{"formula": "a-Se₃₅Te₃₃Ge₃₂", "xc": "r²SCAN", "remark": "a learned potential made the glass", "static relative permittivity ε_r": 14.3}
{"formula": "amorphous Si11Ge10Te68Se11", "xc": "r²SCAN with HSE06's shift", "remark": "a learned potential made the glass", "refractive index (1550 nm)": 3.981}
{"formula": "a-SiO₂-B₂O₃-MgO-Al₂O₃ (molar ratio 59.2:14.2:22.5:4.1)", "xc": "r²SCAN+rVV10", "remark": "a learned potential made the glass", "density ρ [g/cm^3]": 2.391, "modulus of elasticity [GPa]": 68.7, "mean cation coordination number": 3.93, "mean bond length ⟨d⟩ [angstrom]": 1.679, "E_form [eV atom⁻¹]": -2.87}
{"formula": "a-Si₀.₅₃B₀.₄₇O₁.₁₈N₀.₃₉", "xc": "r²SCAN", "remark": "a learned potential made the glass", "static relative permittivity ε_r": 4.39}
{"formula": "a-SiO₂-La₂O₃-Al₂O₃ (molar ratio 72.6:24.2:3.2)", "xc": "r²SCAN+rVV10", "remark": "a learned potential made the glass", "density ρ [g/cm^3]": 4.148, "modulus of elasticity [GPa]": 70.9, "mean cation coordination number": 5.18, "mean bond length ⟨d⟩ [angstrom]": 2.096, "E_form [eV atom⁻¹]": -3.32}
{"formula": "a-Al₀.₅₇Y₀.₃₃Hf₀.₁O₁.₀₉N₀.₃₁", "xc": "r²SCAN+rVV10", "remark": "a learned potential made the glass", "density ρ [g/cm^3]": 4.711, "modulus of elasticity [GPa]": 143, "mean cation coordination number": 5.12, "mean bond length ⟨d⟩ [angstrom]": 2.068, "E_form [eV atom⁻¹]": -3.02}
{"formula": "a-HfO₂-TiO₂-Ta₂O₅ (molar ratio 58.5:39:2.6)", "xc": "r²SCAN+rVV10", "remark": "a learned potential made the glass", "density ρ [g/cm^3]": 7.510, "modulus of elasticity [GPa]": 146, "mean cation coordination number": 6.24, "mean bond length ⟨d⟩ [angstrom]": 2.048, "E_form [eV atom⁻¹]": -3.52}
{"formula": "amorphous HfO₂-doped TiO₂ (16 mol% HfO₂)", "xc": "r²SCAN+rVV10", "remark": "a learned potential made the glass", "density ρ [g/cm^3]": 4.853, "modulus of elasticity [GPa]": 130, "mean cation coordination number": 5.78, "mean bond length ⟨d⟩ [angstrom]": 1.973, "E_form [eV atom⁻¹]": -3.37}
{"formula": "a-Ge₅₀S₂₁Se₁₆Te₁₃", "xc": "r²SCAN", "remark": "a learned potential made the glass", "static relative permittivity ε_r": 22.4}
{"formula": "a-Al₀.₅Si₀.₃₅La₀.₁₅O₀.₉₃N₀.₅", "xc": "HSE06", "remark": "a learned potential made the glass", "calculated gap with tail states [eV]": 4.25}
{"formula": "amorphous Ge12Te88 oxide", "xc": "r²SCAN with HSE06's shift", "remark": "a learned potential made the glass", "calculated band gap energy by the Tauc method [eV]": 3.69, "refractive index (633 nm)": 2.145}
{"formula": "a-ZnO-SiO₂-SnO₂-In₂O₃ (molar ratio 61.1:21.1:12.6:5.3)", "xc": "r²SCAN", "remark": "a learned potential made the glass", "static relative permittivity ε_r": 11.7}
{"formula": "amorphous Hf38La36Zr26 oxide", "xc": "r²SCAN+rVV10", "remark": "a learned potential made the glass", "density ρ [g/cm^3]": 7.054, "modulus of elasticity [GPa]": 105, "mean cation coordination number": 6.49, "mean bond length ⟨d⟩ [angstrom]": 2.262, "E_form [eV atom⁻¹]": -3.74}
{"formula": "a-Si₃₇Se₃₇Ge₂₁Ag₅", "xc": "r²SCAN+rVV10", "remark": "a learned potential made the glass", "density ρ [g/cm^3]": 4.187, "modulus of elasticity [GPa]": 52.0, "CN_avg": 3.46, "mean bond length ⟨d⟩ [angstrom]": 2.434, "E_form [eV atom⁻¹]": -0.0478}
{"formula": "a-Te₅₆S₂₀Ag₁₅Ge₉", "xc": "r²SCAN with HSE06's shift", "remark": "a learned potential made the glass; this method failed a lab check: Tauc gap, between like materials", "calculated band gap energy by the Tauc method [eV]": 0.305}
{"formula": "a-HfO₂-ZrO₂-Al₂O₃-Ta₂O₅ (molar ratio 50:36.4:9.1:4.5)", "xc": "r²SCAN+rVV10", "remark": "a learned potential made the glass", "density ρ [g/cm^3]": 7.288, "modulus of elasticity [GPa]": 150, "mean cation coordination number": 6.20, "mean bond length ⟨d⟩ [angstrom]": 2.073, "E_form [eV atom⁻¹]": -3.57}
{"formula": "a-Al₂O₃-MgO (molar ratio 37:63)", "xc": "r²SCAN", "remark": "a learned potential made the glass", "static relative permittivity ε_r": 8.63}
{"formula": "amorphous Zn32Al25In25Zr18 oxide", "xc": "r²SCAN", "remark": "a learned potential made the glass", "static relative permittivity ε_r": 14.6}
{"formula": "Fe₆₃B₂₀Ta₁₇ metallic glass", "xc": "r²SCAN", "remark": "a learned potential made the glass", "density ρ [g/cm^3]": 9.785, "CN_avg": 12.1, "mean bond length ⟨d⟩ [angstrom]": 2.539, "E_form [eV atom⁻¹]": 0.00712}
{"formula": "Fe₆₉P₁₆B₈Ta₇ metallic glass", "xc": "r²SCAN", "remark": "a learned potential made the glass", "density ρ [g/cm^3]": 8.079, "CN_avg": 12.0, "mean bond length ⟨d⟩ [angstrom]": 2.547, "E_form [eV atom⁻¹]": -0.105}
{"formula": "Ta₄₆Ti₄₄Ni₁₀ metallic glass", "xc": "r²SCAN", "remark": "a learned potential made the glass", "density ρ [g/cm^3]": 10.69, "CN_avg": 12.4, "mean bond length ⟨d⟩ [angstrom]": 2.904, "E_form [eV atom⁻¹]": 0.0738}
{"formula": "amorphous Nb39W5Te56 oxide", "xc": "r²SCAN", "remark": "a learned potential made the glass", "static relative permittivity ε_r": 23.4}
{"formula": "a-Te₇₀Sb₁₁Se₁₁Si₈", "xc": "r²SCAN+rVV10", "remark": "a learned potential made the glass", "density ρ [g/cm^3]": 5.355, "modulus of elasticity [GPa]": 19.0, "CN_avg": 2.45, "mean bond length ⟨d⟩ [angstrom]": 2.731, "E_form [eV atom⁻¹]": 0.00886}
{"formula": "a-Ta₂O₅-HfO₂-La₂O₃-Al₂O₃ (molar ratio 25.2:47.3:22.9:4.6)", "xc": "r²SCAN+rVV10", "remark": "a learned potential made the glass", "density ρ [g/cm^3]": 7.688, "modulus of elasticity [GPa]": 104, "mean cation coordination number": 6.35, "mean bond length ⟨d⟩ [angstrom]": 2.192, "E_form [eV atom⁻¹]": -3.50}
{"formula": "a-Ge₃₅As₃₃Te₃₂", "xc": "r²SCAN with HSE06's shift", "remark": "a learned potential made the glass; this method failed a lab check: Tauc gap, between like materials", "calculated band gap energy by the Tauc method [eV]": 0.337}
{"formula": "a-Se₄₇As₃₈Te₁₅", "xc": "r²SCAN with HSE06's shift", "remark": "a learned potential made the glass; this method failed a lab check: Tauc gap, between like materials", "calculated band gap energy by the Tauc method [eV]": 1.32}
{"formula": "a-In₀.₈₈Sn₀.₁₂O₁.₅₆", "xc": "r²SCAN", "remark": "a learned potential made the glass", "static relative permittivity ε_r": 16.0}
{"formula": "a-Ta₂O₅-Al₂O₃-La₂O₃-SiO₂ (molar ratio 51.4:23.4:12.1:13.1)", "xc": "r²SCAN+rVV10", "remark": "a learned potential made the glass", "density ρ [g/cm^3]": 6.424, "modulus of elasticity [GPa]": 96.6, "mean cation coordination number": 5.47, "mean bond length ⟨d⟩ [angstrom]": 2.018, "E_form [eV atom⁻¹]": -3.17}
{"formula": "a-Se₄₁Ge₂₃As₁₈Te₁₈", "xc": "r²SCAN with HSE06's shift", "remark": "a learned potential made the glass; this method failed a lab check: Tauc gap, between like materials", "calculated band gap energy by the Tauc method [eV]": 1.15}
{"formula": "Co₇₅Nb₁₉B₆ metallic glass", "xc": "r²SCAN", "remark": "a learned potential made the glass", "density ρ [g/cm^3]": 8.757, "CN_avg": 12.3, "mean bond length ⟨d⟩ [angstrom]": 2.557, "E_form [eV atom⁻¹]": 0.0674}
{"formula": "a-Al₀.₅₆Si₀.₄₄O₀.₉₇N₀.₅", "xc": "r²SCAN", "remark": "a learned potential made the glass", "E_form [eV atom⁻¹]": -2.322}
{"formula": "a-SnO₂-Al₂O₃ (molar ratio 77.3:22.7)", "xc": "r²SCAN", "remark": "a learned potential made the glass", "static relative permittivity ε_r": 12.5}